At the r2SCAN+rVV10 level, the ligand transfer Cl* + Si(CH3)3(NMe2) → NMe2* + SiCl(CH3)3, which hands NMe2 to a top Hf atom (originally bonded to 4 O and 3 Cl) on Cl-terminated m-HfO2(-111) (9.2 Cl nm⁻²) (1.31 nm² cell) (remark: includes the strain of a crowded layer) shows a N-Hf separation at the saddle point (bond formed in the reaction) of 2.23 Å, a Si-Cl separation at the saddle point (bond formed in the reaction) of 2.57 Å, a r(Si-N) at the TS, bond broken of 2.60 Å and a minimum possible magnitude of the TS imaginary frequency of 155 cm-1.